compound	case	method	remark	isotropic hyperfine interaction constant of the ¹⁷O nucleus [MHz]	principal value of A(¹⁷O) with the smallest magnitude [MHz]	principal ¹⁷O hyperfine coupling constant of intermediate magnitude [MHz]	largest-magnitude principal value of the ¹⁷O hyperfine tensor [MHz]
amorphous InGaZnO4 quenched at 270 K/ps	O atom (neighbours Zn at 1.88 Å (which has 3 O), In at 2.04 Å (3 O), In at 2.08 Å (5 O); 2.81 Å from the defect) at an O vacancy holding one H (charge 0; as H on metal; the missing O was bonded to 1 In, 1 Ga and 2 Zn; nearest metals Ga at 1.9 Å, Zn at 2.4 Å, Zn at 2.5 Å, In at 2.9 Å and Ga at 3.4 Å)	HSE06 on r²SCAN geometries	not checked against measurements; a learned potential made the glass; this form is never the stable one in HSE06	-32.6	-22.4	-22.7	-52.5